Simulation summary

barium oxide BaO3 (space group Aea2, orthorhombic), (0 1 0) slab by r2SCAN+rVV10 → specific surface energy 0.51 J m⁻²